DFT results

Compound  Space group  System  Theory  Remark  E_pl of the lowest plasmon mode (best-conducting or average polarization) [eV]
Sc6GeSe5  C2/m, #12  -  r²SCAN, for the best-conducting or the mean polarisation  above a zero of ε1 at 1.61 eV that is too damped to count  18.27
Ba2TmCu3O7  Pmmm  wavelength: 555, thickness: 200  PBEsol, for the best-conducting or the mean polarisation  above a zero of ε1 at 2.19 eV that is too damped to count  18.45
SrY2O2  I4/mmm  -  r²SCAN+rVV10, for the best-conducting or the mean polarisation  -  2.83
Pb5TlCa2  Pbam, #55  -  r²SCAN+rVV10, for the best-conducting or the mean polarisation  -  12.18
Cu4RbSe3  P4/mmm, #123  -  r²SCAN+rVV10, for the best-conducting or the mean polarisation  -  1.09
TbGa  Cmcm  -  r²SCAN, for the best-conducting or the mean polarisation  above a zero of ε1 at 2.00 eV that is too damped to count  13.49
In2BaGe2  P-3m1, #164  wavelength: 555, thickness: 200  PBEsol, for the best-conducting or the mean polarisation  above a zero of ε1 at 0.46 eV that is too damped to count  11.42
SnK2Sb  Pbcm, #57  wavelength: 633, thickness: 10  r²SCAN, for the best-conducting or the mean polarisation  -  1.39
La3SbSe2  Immm, #71  wavelength: 633, thickness: 10  PBEsol, for the best-conducting or the mean polarisation  -  1.32
Rh6PrGe4  P-6m2, #187  -  r²SCAN, for the best-conducting or the mean polarisation  above a zero of ε1 at 0.60 eV that is too damped to count  18.38
SrCu2As2  I4/mmm  -  r²SCAN+rVV10, for the best-conducting or the mean polarisation  above a zero of ε1 at 1.15 eV that is too damped to count  14.72
Sc3InO  Pm-3m  -  r²SCAN, for the best-conducting or the mean polarisation  above a zero of ε1 at 0.59 eV that is too damped to count  13.14